Simulation summary

| Formula | Symmetry | System | Theory | Remark | Zn 2p core-level shift (CLS) referenced to the ideal bulk crystal [eV] |
|---|---|---|---|---|---|
| indium gallium zinc oxide (InGaZnO₄) | P2/m, #10 | gold atom occupying a gallium lattice site (Au_Ga), Ga and Zn ordered in rows, charge 0, atom: Zn with 5 O at 1.91 to 2.42 Å, 3.7 Å from the defect | HSE06 ΔSCF on r2SCAN geometries | such values missed their lab check, which had only other elements | -0.28 |